Computed values

* ScPd8Bi2 (space group Immm): DFT-r2SCAN average QTAIM charge of Sc 1.68 e, average QTAIM charge of Pd -0.35 e, average QTAIM charge of Bi 0.57 e
* Mg2HfZn6 (space group Immm): DFT-r2SCAN average QTAIM charge of Mg 1.53 e, average QTAIM charge of Hf 1.18 e, average QTAIM charge of Zn -0.71 e